First-principles data

formula  space group  case  method  remark  result  measured
Mn2BiAs  P-6m2  (11-20) surface, 5.7 Å film  WC  -  vacuum work function 4.22 eV  -
bcc Fe (001) surface  -  9.9 Å thick film  DFT-PBE  -  mean nearest-neighbour (NN) spacing 2.441 Å; separation of the film's two opposite outermost atomic planes 8.517 Å; smallest interatomic separation 2.432 Å  -
monoclinic RbBSe3 (001) surface  P21/c, no. 14  8.9 Å thick film  DFT-PBE  doubtful: it includes the strain energy of another functional's geometry  surface energy per unit area 0.25 J m-2  -
cubic Sr2FeH6  Fm-3m, no. 225  -  DFT-PBE  -  enthalpy of formation -0.52 eV per atom  -
zinc-blende ZnS  F-43m, no. 216  -  DFT (LDA)  -  theoretical largest energy gap near the Fermi level 2.062 eV; theoretical energy separation between the highest filled and lowest empty states 2.062 eV  band gap = 3.6 eV (sphalerite)
monoclinic LaLuSi2O7  C2, no. 5  Al_{Si} center, 25% Al doping  DFT-PBE  -  cell spin magnetic moment 0.949 Bohr magnetons; largest single-site spin moment (m_max) 0.251 Bohr magnetons  -
hexagonal NbMoN2  P-6m2, no. 187  -  PET-OMat-S (machine-learned potential)  -  incompressibility 318 GPa  -
trigonal Cd2STe (11-20) surface  P3m1, no. 156  4.3 Å thick film  DFT-HSE06  -  electron affinity 3.11 eV  -